Simulation summary

FeLaN$_3$ (space group C2/m)
functional: r2SCAN
calculated E$_g$ (direct): 1.06 eV

PuPa$_2$Ca$_3$P$_6$ (space group C2/m)
functional: r2SCAN
average Bader volume of Ca: 13.9 Å^3
average Bader volume of Pa: 20.5 Å^3
average Bader volume of Pu: 21.1 Å^3
average Bader volume of P: 30.7 Å^3

Al$_4$Ag$_4$La$_3$ (space group Immm)
functional: r2SCAN
number of 5d electrons per lanthanum atom in filled states: 2.1
normalized first moment of the occupied La 5d projected density of states about E$_F$: -1.85 eV
number of 4f electrons per lanthanum atom in filled states: 0.1
normalized first moment of the occupied La 4f projected density of states about E$_F$: -1.41 eV
number of 4d electrons per silver atom in filled states: 9.7
normalized first moment of the occupied Ag 4d projected density of states about E$_F$: -5.29 eV

Bi$_5$Sr$_8$Cl (space group I-4)
functional: r²SCAN+rVV10
E(VB) − E(VB−1): 0.00 eV

Y$_3$As$_2$P (space group Fddd)
functional: r2SCAN
atomic volume: 24.1 Å3/atom

GaAg$_7$ (space group Fm-3m)
functional: r2SCAN
imaginary part of the interband dielectric function at 0.5 eV: 85
imaginary part of the interband dielectric function at 0.75 eV: 58
imaginary part of the interband dielectric function at 1 eV: 42
imaginary part of the interband dielectric function at 1.25 eV: 19
imaginary part of the interband dielectric function at 1.5 eV: 12
imaginary part of the interband dielectric function at 2 eV: 7.2

Cr$_2$CaF$_{12}$ (space group P-1)
functional: r²SCAN+U+rVV10
C$_{11}$: 26.7 GPa
C$_{12}$: 6.8 GPa
C$_{13}$: 13.0 GPa
C$_{22}$: 37.5 GPa
C$_{23}$: 20.4 GPa
C$_{33}$: 37.1 GPa

Al$_3$In$_8$Ba$_3$ (space group C2/m)
functional: r2SCAN
orbital-resolved DOS at E$_F$ for Ba 5d (eV⁻¹ per Ba atom): 0.44
orbital-resolved DOS at E$_F$ for In 5s (eV⁻¹ per In atom): 0.083
orbital-resolved DOS at E$_F$ for In 5p (eV⁻¹ per In atom): 0.31
orbital-resolved DOS at E$_F$ for Al 3p (eV⁻¹ per Al atom): 0.26

CuRhMg$_4$La$_2$ (space group Amm2)
functional: r2SCAN
reflectivity (450 nm): 58 %
reflectivity (550 nm): 60 %
reflectivity (633 nm): 60 %
reflectivity (650 nm): 60 %

La2YO3 (space group P-3m1)
functional: r2SCAN
C$_{11}$: 231 GPa
C$_{12}$: 66.5 GPa
C$_{13}$: 109 GPa
C$_{33}$: 180 GPa
C$_{44}$: 91.4 GPa
C$_{14}$: 16.0 GPa

AuPtSc$_2$ (space group Pmc2$_1$)
functional: r2SCAN
atomic volume: 19.3 Å3/atom

PtTiZr$_2$N (space group P4/mmm)
functional: r2SCAN
number of 4d electrons per zirconium atom in filled states: 2.9
normalized first moment of the occupied Zr 4d projected density of states about E$_F$: -2.49 eV
number of 3d electrons per titanium atom in filled states: 2.7
normalized first moment of the occupied Ti 3d projected density of states about E$_F$: -1.84 eV
number of 5d electrons per platinum atom in filled states: 8.9
normalized first moment of the occupied Pt 5d projected density of states about E$_F$: -3.46 eV